With HSE06 on r2SCAN geometries, we obtain for an In atom (neighbours O at 2.05, 2.12, 2.13, 2.14 and 2.20 Å; nearest metal In at 3.12 Å; 2.82 Å from the defect) at an O vacancy (charge +1; the missing O was bonded to 3 In; nearest metals In at 2.1 Å, In at 2.3 Å, In at 2.4 Å, In at 2.8 Å and Ga at 3.7 Å) in amorphous indium-gallium oxide (3:1 In:Ga) (remark: a learned potential made the glass; it may ionize in a larger cell; this form is never the stable one in HSE06) an integrated s spin density within the atom's PAW sphere of 0.006 electrons, a spin-up minus spin-down p occupancy of the atom's PAW sphere of 0.001 electrons and an atomic d spin population ρ_d within the PAW radius of 0.000 electrons.